[MS-PBEl] ordered TaSi1.5Ge0.5C2 (space group I-4m2, tetragonal), -4.5% biaxial strain in the (110) plane: density of states within about 0.2 eV of the Fermi energy = 0.523 states/eV per atom, direction-averaged in-plane stress σip (positive for tension) = -9.930 GPa
[vdW-DF3-opt1] HfNbV2N4 (space group P3m1) (remark: doubtful: the average over energy may be far from the value at the Fermi level itself, and can even change the other way): density of states within about 0.2 eV of the Fermi energy = 0.306 states/eV per atom
[r²SCAN+SOC] ordered In0.5GaAl0.5NAs (space group Pm, monoclinic): density of states within about 0.2 eV of the Fermi energy = 0.119 states/eV per atom
[hybrid DFT (HSE06)] Gd3RhZn2 (space group P4/mmm, tetragonal): density of states within about 0.2 eV of the Fermi energy = 0.527 states/eV per atom, DOS spin polarization near EF = -8.99 %, arithmetic mean of the Voigt and Reuss shear moduli = 13.90 GPa, Young's modulus (Voigt–Reuss–Hill average) = 39.07 GPa, elastic constant C11 = 83.77 GPa, elastic constant C12 = 82.16 GPa
[DFT (r2SCAN)] Ca2SiAl (space group Cmcm), on the lattice of Ca2GaAl: density of states within about 0.2 eV of the Fermi energy = 0.516 states/eV per atom
[DFT (PBEsol)] TiN: density of states within about 0.2 eV of the Fermi energy = 0.399 states/eV per atom, average electron speed at the Fermi level = 7.349 10⁵ m/s, direction-averaged ωp = 7.913 eV, ρ × λ (directional average) = 5.957 10⁻¹⁶ Ω m² [lab value: plasma energy = 7 eV]
[hybrid DFT (HSE06)] LaYAl2In2 (space group P-3m1, trigonal): density of states within about 0.2 eV of the Fermi energy = 0.398 states/eV per atom
[HSE12s+SOC] MnP-type PtGe (space group Pnma, orthorhombic), -0.75% biaxial strain in the (100) plane: density of states within about 0.2 eV of the Fermi energy = 0.199 states/eV per atom, elastic strain energy = 1.459 meV/atom, direction-averaged in-plane stress σip (positive for tension) = -1.845 GPa
[DFT-LDA] Sr2Fe2OSe2F2 (space group I4/mmm), at 12 GPa: density of states within about 0.2 eV of the Fermi energy = 0.668 states/eV per atom, DOS spin polarization near EF = -28.61 %, largest atomic spin magnetic moment = 3.035 μ_B
[BEEF-vdW] TaIrGa5 (space group P4/mmm, tetragonal) (remark: doubtful): density of states within about 0.2 eV of the Fermi energy = 0.453 states/eV per atom
[hybrid DFT (HSE06)] SrCu3Zn2 (space group P6/mmm, hexagonal), on the lattice of SrRh3Zn2: density of states within about 0.2 eV of the Fermi energy = 0.296 states/eV per atom
[DFT (PBEsol)] V2Sn (space group I4/mmm), +2% biaxial strain in the (100) plane, other dimensions held: density of states within about 0.2 eV of the Fermi energy = 0.669 states/eV per atom, average electron speed at the Fermi level = 3.278 10⁵ m/s, elastic strain energy = 13.09 meV/atom, direction-averaged in-plane stress σip (positive for tension) = 6.522 GPa
[DFT (PBEsol)] HfTiIn (space group P4/nmm), on the lattice of HfZrIn: density of states within about 0.2 eV of the Fermi energy = 1.016 states/eV per atom
[optB86b-vdW] D022 WNi3, at 5 GPa: density of states within about 0.2 eV of the Fermi energy = 0.685 states/eV per atom, average electron speed at the Fermi level = 3.146 10⁵ m/s
[DFT-LDA] Ba2MgCu (space group R3m, rhombohedral), on the lattice of Ba2MgPd: density of states within about 0.2 eV of the Fermi energy = 0.861 states/eV per atom, average electron speed at the Fermi level = 3.680 10⁵ m/s
[revTPSS] SrCaPt3Zn (space group R3m, rhombohedral), at 10 GPa: density of states within about 0.2 eV of the Fermi energy = 0.264 states/eV per atom